DFT results

SCAN gives Ta incorporated on the Sc sublattice in B2 AlSc (site fraction 1/16) a DOS within ~0.4 eV of EF of 0.515 states/eV per atom.
r²SCAN predicts that Y incorporated on the Ba sublattice (next to 6 Al, 7 Ba, 2 Bi and 1 In) in Al10Ba10BiIn (Pmm2, orthorhombic) (5% Y-doped) has a DOS within ~0.4 eV of EF of 0.462 states/eV per atom.
GGA-PBE gives Cl substituting for B in AlB2-type MnB2 (P6/mmm) (1 in 16) a DOS within ~0.4 eV of EF of 0.403 states/eV per atom, a spin polarization near the Fermi level of 1.98 %, a net μ_spin per cell of 0.149 μ_B and a highest spin moment of any atom of 2.810 μ_B.
r²SCAN predicts that C incorporated on the N sublattice (next to 4 Nb and 2 Ti) in N2NbTi (Pmm2, orthorhombic) (25% C-doped) has a DOS within ~0.4 eV of EF of 0.627 states/eV per atom.
optB86b-vdW predicts that a neutral N vacancy in rock-salt TiN (Fm-3m) (54-atom cell) has a DOS within ~0.4 eV of EF of 0.414 states/eV per atom.
GGA-PBE predicts that the neutral Nb vacancy in NbSi4Ti (Amm2, orthorhombic) (calculated in a cell of 30 atoms) has a DOS within ~0.4 eV of EF of 0.318 states/eV per atom.
PW91 predicts that cobalt metastannate (R32, rhombohedral) (remark: doubtful) has a DOS within ~0.4 eV of EF of 0.405 states/eV per atom and a spin polarization near the Fermi level of -88.56 %.
LDA gives MoSe2Te2Ti (P-6m2, hexagonal) ((0001) biaxial strain ε∥ = -0.8%, ordered-cell indexing) a DOS within ~0.4 eV of EF of 0.520 states/eV per atom.